Computed values

| crystal | symmetry | system | method | result |
|---|---|---|---|---|
| Ti2Mo2CN | I-4m2 | - | r2SCAN+rVV10 | density of states within about 0.2 eV of the Fermi level 0.775 states/eV per atom |
| CoAuSi4 | R-3m | (11-20) surface, 3.9 Å film | DFT-PBE | mean distance to the nearest neighbour 2.290 Å; distance between the film's outermost nuclei 2.058 Å; shortest distance between two atoms 2.210 Å |